First-principles data

MnCo2Pd [P4mm], at p = 6 GPa
functional: GGA-PBEsol
volume: 11.9 Å³ per atom

Fr4BiAsSb4 [Fmm2]
functional: PET-MAD-S 1.6 (machine-learned potential)
volume: 51.8 Å³ per atom

ordered K0.5Li0.5CuBr2 [I222], -1% [010] uniaxial strain
functional: r²SCAN
volume: 27.7 Å³ per atom

MgCaPt2Al2 [P-3m1]
functional: r2SCAN+rVV10
volume: 18.8 Å³ per atom